First-principles data

With PBEsol on HSE06 geometries, we obtain for the Zn–C complex (Zn_{Al}–C_{N}) in wurtzite aluminum nitride (P63mc, hexagonal) (charge -1, spin 1/2, about C3v symmetry, nucleus: N with 4 Al at 1.88 to 1.92 Å, 2.97 Å from the atom with the most spin, mean of 3 alike) an isotropic hyperfine parameter A_iso of ¹⁴N of 4.88 MHz, a ¹⁴N dipolar HFCC A_dip (A∥ = A_iso + 2A_dip) of 2.01 MHz, a ¹⁴N nuclear quadrupole coupling constant of 0.10 MHz and a local spin population from Voronoi analysis of 0.038 electrons.